| formula | space group | theory | volumetric mass density [g/cm^3] | decomposition energy ΔE$_{d}$ (compound minus competing phases) [meV/atom] | cohesive energy E$_{c}$ [eV atom⁻¹] | Fermi-level density of states [per eV per atom] | experiment |
|---|---|---|---|---|---|---|---|
| Au4Al | P213 | DFT-PBE | 15.53 | -10 | 3.34 | 0.30 | Au4Al (cubic): density = 16.38 g/cm³ (X-ray density from lattice constant) |